First-principles data

At the r2SCAN meta-GGA level, the (110) CoNaO4Pd surface in Imma (no spin) shows a surface energy of 1.3 J/m².
According to GGA-PBEsol, the (110) AlOs2Ti surface in Fm-3m has a surface energy of 2.9 J/m².
At the r2SCAN meta-GGA level, the (001) Na2S3Sn2 surface in Cm (remark: may be polar) shows a surface energy of 0.2 J/m².
According to r2SCAN meta-GGA, the (310) CdMg3S4 surface in Pm-3m has a surface energy of 0.6 J/m².
According to r²SCAN+rVV10, the (100) surface of LiGe2Br5 in Cm has a surface energy of 0.1 J/m².
At the r²SCAN+rVV10 level, the (210) GeRhTa surface in F-43m shows a surface energy of 2.8 J/m².
According to r2SCAN meta-GGA, the (110) surface of Li3AuZnAlAs3 in C2221 has a surface energy of 0.6 J/m².
According to GGA-PBEsol, the (111) Mg4Pd5Sn4 surface in P-43m has a surface energy of 1.0 J/m².
According to r2SCAN meta-GGA, the (10-1) surface of NbAs2 in C2/m has a surface energy of 1.1 J/m².
At the r²SCAN+rVV10 level, the (011) surface of KBaBi in Pnma shows a surface energy of 0.5 J/m².
At the r2SCAN meta-GGA level, the (116) surface of ZnAl2SnSb4 in I-42m shows a surface energy of 0.7 J/m².
According to r2SCAN meta-GGA, the (100) bismuth silicon oxide surface in I-4 (remark: perhaps lowered by a distortion) has a surface energy of 0.5 J/m².
At the GGA-PBEsol level, the (001) Bi4Nb12O13Ta6 surface in P4/mmm shows a surface energy of 0.5 J/m².
At the r2SCAN meta-GGA level, the (211) Cd3Hg surface in Pm-3m shows a surface energy of 0.4 J/m².
According to r2SCAN meta-GGA, the (0001) Al3H2O6Pd surface in P-3m1 has a surface energy of 0.7 J/m².
At the r2SCAN meta-GGA level, the (001) AsRhSb surface in P21/c shows a surface energy of 1.1 J/m².
At the r2SCAN meta-GGA level, the (100) GeLi3MgP3 surface in Cm (remark: may be polar) shows a surface energy of 0.6 J/m².
According to r2SCAN meta-GGA, the (331) CrFe8Sb8Ta7 surface in F-43m has a surface energy of 2.0 J/m².
According to r2SCAN meta-GGA, the (210) B2ReY surface in Pnma has a surface energy of 2.2 J/m².
According to r²SCAN+rVV10, the (110) rutile stannic oxide surface has a surface energy of 1.6 J/m².
According to r2SCAN meta-GGA, the (10-1) MgN4Si2Zn surface in P21 (remark: may be polar) has a surface energy of 2.4 J/m².
At the r²SCAN+rVV10 level, the (010) AsCd4Sb3 surface in P21 shows a surface energy of 0.5 J/m².
At the r2SCAN meta-GGA level, the (111) AcHO surface in F-43m (remark: may be polar) shows a surface energy of 0.9 J/m².
At the r2SCAN meta-GGA level, the (100) Si2Zr3 surface in P4/mbm shows a surface energy of 2.2 J/m².